First-principles data

[r2SCAN+rVV10] non-crystalline SiO2 with 4.1 surface OH groups per square nanometer, reaction O-[C6H15Si]* + HfCl4 → O-HfCl3* + [C6H15Si]Cl at a full inhibitor layer of (tert-butyl)(dimethylamino)dimethylsilane (bound by SiMe2(tBu)(NMe2) + H* → SiC6H15* + C2H7N; 2.1 per nm²), 1.45 nm² supercell (remark: one patch of a glass that a learned potential made; the slab has a lower form): length of the reacting Si–Cl bond in the transition-state structure = 3.09 angstrom, length of the reacting Hf–O bond in the transition-state structure = 2.19 angstrom, length of the reacting Si–O bond in the transition-state structure = 2.28 angstrom, length of the reacting Hf–Cl bond in the transition-state structure = 2.36 angstrom
[r2SCAN+rVV10] non-crystalline HfO2 with 6.7 surface OH groups per square nanometer, reaction O-[C3H9Si]* + GaCl3 → O-GaCl2* + [C3H9Si]Cl at a full inhibitor layer of (dimethylamino)trimethylsilane (bound by SiMe3(NMe2) + H* → SiC3H9* + C2H7N; 2.5 per nm²), 1.19 nm² supercell (remark: one patch of a glass that a learned potential made): length of the reacting Si–Cl bond in the transition-state structure = 2.31 angstrom, length of the reacting Ga–O bond in the transition-state structure = 1.87 angstrom, length of the reacting Si–O bond in the transition-state structure = 2.28 angstrom, length of the reacting Ga–Cl bond in the transition-state structure = 2.57 angstrom
[r2SCAN+rVV10] a-MoO3 surface (4.1 OH nm⁻²) representing the native oxide of molybdenum, reaction O-[C4H12NSi]* + MoCl5 → O-MoCl4* + [C4H12NSi]Cl at a full inhibitor layer of bis(dimethylamino)dimethylsilane (bound by SiMe2(NMe2)2 + H* → SiC4H12N* + C2H7N; 2.0 per nm²), 1.46 nm² supercell (remark: one patch of a glass that a learned potential made): length of the reacting Si–Cl bond in the transition-state structure = 2.23 angstrom, length of the reacting Mo–O bond in the transition-state structure = 1.89 angstrom, length of the reacting Si–O bond in the transition-state structure = 2.00 angstrom, length of the reacting Mo–Cl bond in the transition-state structure = 2.62 angstrom
[r2SCAN+rVV10] Si(100)-2×1 fully covered by H–Si–Si–OH dimers with the same orientation along the row, reaction O-[C3H9Si]* + HfCl4 → O-HfCl3* + [C3H9Si]Cl at a full inhibitor layer of (dimethylamino)trimethylsilane (bound by SiMe3(NMe2) + H* → SiC3H9* + C2H7N; 3.4 per nm²), less one molecule per cell,, 1.18 nm² supercell: length of the reacting Si–Cl bond in the transition-state structure = 2.49 angstrom, length of the reacting Hf–O bond in the transition-state structure = 2.44 angstrom, length of the reacting Si–O bond in the transition-state structure = 2.03 angstrom, length of the reacting Hf–Cl bond in the transition-state structure = 2.57 angstrom